{"formula": "amorphous InGaZnO4", "case": "O atom (bonded to 1 In, 1 Ga and 1 Zn; 2.84 Å from the defect) at an O vacancy holding one H (charge -1; as H on metal; the missing O was bonded to 2 In, 1 Ga and 1 Zn; nearest metals In at 1.6 Å, In at 2.0 Å, Zn at 2.2 Å, Ga at 3.3 Å and Ga at 3.4 Å)", "xc": "HSE06 on r²SCAN geometries", "remark": "such values missed their lab check; a learned potential made the glass; metals trap two of the electrons, and in HSE06 such forms are almost never as stable as charge +1", "nuclear quadrupole coupling constant C_Q of ¹⁷O [MHz]": 4.24}
{"formula": "Si", "case": "gallium–gallium complex (GaSi–GaSi), charge -1, spin 1/2, about D3d symmetry, nucleus: Ga with 3 Si at 2.38 Å and 1 Ga at 2.59 Å, part of the defect and with the most spin, mean of 2 alike", "xc": "hybrid DFT (HSE06)", "remark": "the isotropic part lacks core polarization", "principal value of A(⁶⁹Ga) closest to zero [MHz]": -33.9, "intermediate-magnitude principal value of the ⁶⁹Ga hyperfine tensor [MHz]": -33.9, "largest-magnitude principal value of the ⁶⁹Ga hyperfine tensor [MHz]": 207}
{"formula": "the gas-phase dissociation GeCl2(PMe3) → GeCl(PMe3) + Cl", "xc": "ωB97M-V//ωB97X-D3(BJ)", "remark": "not checked against measurements", "bond strength (BDE, 0 K) [eV]": 4.01}
{"formula": "gaseous GeEtCl2", "case": "name: dichloro(ethyl)germanium", "xc": "ωB97M-V//ωB97X-D3(BJ)", "E(cation//cation) − E(cation//neutral) [eV]": -1.07, "energy change on structural relaxation of the anion after vertical electron attachment [eV]": -0.85}
{"formula": "Ru interstitial in a-Ti₃₇Al₂₇C₃₆", "case": "relaxed from the largest voids, mean over sites", "xc": "DFT (r2SCAN)", "remark": "a learned potential made the glass", "magnetic moment of Ru at rest [μB]": 0.0, "shortest interatomic distance from Ru after relaxation [Å]": 2.13}
{"formula": "cubic NiAl", "sg": "Pm3̄m, No. 221", "case": "substitutional Nb on the Ni sublattice at an anti-phase boundary on (112), with a shift of 1/2[11-1]", "xc": "DFT (r2SCAN)", "remark": "not checked against measurements; may be too low, as whole planes slid", "ΔE_seg (site adjacent to the fault plane, nearest position, negative = segregation favored) [eV]": -1.195}
{"formula": "c-CCCH₂CH₂CCCH₂CH₂/Ir(211)", "xc": "rev-vdW-DF2", "remark": "this method missed its lab check", "formation energy w.r.t. CH₄(g) + H₂(g) [eV]": 6.42}
{"formula": "α-cristobalite SiO₂(101) terminated by 4.9 non-geminal single silanol groups per nm²", "case": "reaction O-Mo(NtBu)2(NMe2)* → O-Mo(NtBu)(NMe2)(NH)* + Me2C=CH2 (alkene elimination; following O-H* + Mo(NtBu)2(NMe2)2 → O-Mo(NtBu)2(NMe2)* + HNMe2; the grafted Mo is bonded to one O of the surface), 1.63 nm² cell", "xc": "transition-state theory on rev-vdW-DF2//r²SCAN+rVV10", "remark": "not checked against measurements; a lower path may exist", "lg(k/s⁻¹), intermediate → TS, at 100 °C": -12.5, "lg(k/s⁻¹), intermediate → TS, at 200 °C": -6.9, "lg(k/s⁻¹), intermediate → TS, at 300 °C": -3.3, "lg(k/s⁻¹), intermediate → TS, at 400 °C": -0.7}
{"formula": "O_i defect in amorphous In-Ga-Zn oxide, cation ratio In:Ga:Zn = 3:1:2", "case": "at a site where it rests at charge 0 as a peroxide ion, with O bonded to Ga at 1.92 Å, Zn at 1.98 Å, and O bonded to Ga at 2.02 Å, Ga at 2.09 Å, Fermi level at the conduction band minimum, against ½O2", "xc": "DD-PBE0", "remark": "a learned potential made the glass; not checked against measurements, and a related check on crystals missed; one site in one model", "E_f (q = 0) [eV]": 0.86, "E_f (q = -2) [eV]": -0.96}
{"formula": "InHF + F channel of gas-phase InHF₂ dissociation", "xc": "CCSD(T)//ωB97X-D3(BJ)", "remark": "not checked against measurements", "bond strength (BDE, 0 K) [eV]": 4.81}
{"formula": "layered hexagonal (held flat) AlN with Ca on 16.7% of the cation sites and Ta on 8.33% of the cation sites", "case": "stress-free, one quasi-random Al36Ca8Ta4N48 cell", "xc": "DFT-PBEsol", "remark": "the same calculation in HSE06 missed its lab check", "calculated energy gap (counting any defect levels) [eV]": 0.98}
{"formula": "V_O near the a-Al₂O₃/bixbyite-In₂O₃(001) interface", "case": "4.7 Å into the bixbyite In2O3 from interface 1, total charge +1, reaction: H in the O vacancy → the vacancy + H on a nearby anion", "xc": "DFT (r2SCAN)", "remark": "one path at one site in one model; only H's modes are counted; not checked against measurements", "ZPE correction to the forward barrier (H) [eV]": -0.043, "ZPE correction to Ea,fwd with D in place of H [eV]": -0.031, "zero-point vibrational energy correction to the reverse activation barrier, ordinary hydrogen (¹H) [eV]": -0.191, "ΔZPE of the reverse barrier with deuterium [eV]": -0.135, "zero-point vibrational energy (ZPVE) correction to the energy of reaction, with H [eV]": 0.147, "zero-point energy correction to the reaction energy, with deuterium [eV]": 0.104}
{"formula": "H_i defect in amorphous In-Ga-Zn oxide, cation ratio In:Ga:Zn = 2:1:2", "xc": "DFT (r2SCAN)", "remark": "a learned potential made the glass; the activation energy is too high, to judge by measurements", "std. dev. over samples of the long-range hopping barrier from the deepest site, charge +1 [eV]": 0.18}
{"formula": "oxygen vacancy (V_O) in amorphous indium gallium oxide with In:Ga = 2:1", "case": "180-atom sample no. 5, Fermi level at the conduction band minimum, against ½O2", "xc": "DFT (r2SCAN)", "remark": "a learned potential made the glass; not checked against measurements; corrected for the glass's own relaxation", "E_f + Em (lowest formation energy, long-range migration barrier), q = +2 [eV]": 2.12}
{"formula": "AlN", "case": "aluminum-site zirconium (ZrAl), net spin 1 μB at charge 0 and 2 μB at charge -1", "xc": "HISS", "generalised configuration coordinate offset ΔQ between the 0 and -1 charge states [amu^½ Å]": 1.58, "largest atomic displacement between the 0 and -1 charge states [Å]": 0.14}
{"formula": "Al2O3", "case": "recoiling Al atom, corundum structure, bonded to 6 O, 190-atom cell at 0 K, kicked about 3° off the line of one of its bonds, towards that neighbour, 3° from pointing at a bonded neighbour, 115° from the c axis, on a line that passes 0.1 Å from the O atom 1.9 Å ahead, one trajectory after a recoil of 39.1 eV", "xc": "DFT (r2SCAN)", "remark": "not checked against measurements", "trajectory's peak potential energy above that of the defect-free crystal [eV]": 28.08}
{"formula": "anatase cell of 8 TiO₂ units with 3 of its titanium atoms replaced by zirconium", "case": "one quasi-random cell, stress-free, space group P2, the ideal anatase cell's axes a ≤ b", "xc": "DFT-PBEsol", "remark": "not checked against measurements; includes local shifts around the defects", "average polar displacement of Ti along a [Å]": 0.016, "mean polar off-centring of titanium along the b axis [Å]": 0.016, "average c-axis polar displacement of titanium atoms [Å]": 0.000}
{"formula": "gaseous Zr(SiH3)Cl3", "case": "name: trichloro(silyl)zirconium", "xc": "r²SCAN-D4//ωB97X-D3(BJ)", "remark": "not checked against measurements", "ionisation energy (vertical) [eV]": 9.34, "adiabatic ionization energy [eV]": 8.73, "vertical electron affinity (VEA) [eV]": 1.30, "adiabatic electron affinity EA_ad [eV]": 1.76, "anion vertical detachment energy [eV]": 2.09}
{"formula": "amorphous ternary oxide containing gallium and zinc in a mole ratio of 1 to 5", "case": "Zn atom (neighbours O at 1.99, 2.04, 2.09, 2.11 and 2.15 Å; nearest metal Zn at 3.01 Å; 3.95 Å from the defect) at interstitial H (charge 0; as H on metal; nearest metals Zn at 1.8 Å, Zn at 1.8 Å, Zn at 2.6 Å, Zn at 2.7 Å and Zn at 3.1 Å)", "xc": "LAK on r²SCAN geometries", "remark": "a learned potential made the glass; the structure isn't a minimum in HSE06; this form is never the stable one in HSE06", "atomic s spin population ρs in the PAW sphere [electrons]": -0.003, "spin-up minus spin-down p occupancy of the atom's PAW sphere [electrons]": -0.001, "spin-up minus spin-down d occupation in the atom's PAW sphere [electrons]": 0.014}
{"formula": "the gas-phase reaction Zr(NMe2)3(NEt2) → Zr(NMe2)2(NEt2) + NMe2", "xc": "r²SCAN-D4//PBE0-D3(BJ)", "remark": "not checked against measurements", "bond-breaking enthalpy at 298 K [kJ/mol]": 344.8}
{"formula": "non-crystalline In–Ga–Zn oxide with [In]:[Ga]:[Zn] = 3:2:1", "case": "O atom (bonded to 1 In and 2 Ga; 3.66 Å from the defect) at an O vacancy (charge 0; the missing O was bonded to 2 In and 1 Ga; nearest metals In at 1.8 Å, In at 2.3 Å, Ga at 2.6 Å, Ga at 3.0 Å and Ga at 3.3 Å)", "xc": "LAK on r²SCAN geometries", "remark": "such values missed their lab check; a learned potential made the glass; it may ionize in a larger cell", "nuclear quadrupole coupling constant C_Q of ¹⁷O [MHz]": 4.63}
{"formula": "Ga_S in free-standing monolayer 2H-WS₂", "xc": "r²SCAN+rVV10 + SOC", "remark": "such values missed their lab check", "ε(−/2−) − Ev [eV]": 2.31, "Ec − ε(−/2−) [eV]": -0.60, "absolute (-1/-2) transition level (vacuum level = 0) [eV]": -3.41}
{"formula": "amorphous Ga-Zn oxide (Ga:Zn = 5:1)", "case": "O atom (bonded to 3 Ga and 1 Zn at 1.88 to 2.16 Å), defect-free, quenched sample 1", "xc": "HSE06 on r²SCAN geometries", "remark": "such values missed their lab check; a learned potential made the glass", "nuclear quadrupole coupling constant C_Q of ¹⁷O [MHz]": 2.94}
{"formula": "gas-phase reaction Hf(CH3O)3Cp + SiH(OSiH3)3 → Hf(Si(OSiH3)3)(CH3O)2Cp + CH3OH", "case": "second reactant: a molecular model of a hydride; surface modeled: silica", "xc": "ωB97M-V//ωB97X-D3(BJ)", "remark": "not checked against measurements", "enthalpy change of the reaction at 298 K [kJ/mol]": 145.9, "reaction Gibbs free energy (T = 100 °C, p = 1 bar) [kJ/mol]": 157.9, "reaction Gibbs free energy (T = 200 °C, p = 1 bar) [kJ/mol]": 160.7, "reaction Gibbs free energy (T = 300 °C, p = 1 bar) [kJ/mol]": 163.5, "reaction Gibbs free energy (T = 400 °C, p = 1 bar) [kJ/mol]": 166.2}